{"compound": "YScAl4", "space_group": "F-43m", "method": "HISS", "density of states within about 0.4 eV of the Fermi energy [states/eV per atom]": 0.415}